{"formula": "GeO6Si2", "sg": "No. 21", "case": "under an applied pressure of 3 GPa", "xc": "PBEsol", "a [angstrom]": 5.105, "lattice parameter b [angstrom]": 8.928, "lattice constant c [angstrom]": 5.644, "calculated density [g/cc]": 2.902, "⟨d_NN⟩ [angstrom]": 1.622, "⟨d⟩ from the Ge site to its 4 NNs [angstrom]": 1.723}